Calculated properties

We ran GFN1-xTB (tight binding) on wurtzite gallium(III) nitride ((10$\bar{1}$0) in-plane biaxial strain of +2.4%) and found that its lowest zone-center optical phonon frequency (negative if imaginary) is 98.44 cm⁻¹.